1. C$_{5}$H$_{4}$N$_{2}$S$_{2}$ (P2$_{1}$/m, #11): rVV10 m$_{e}$* 1.15 m₀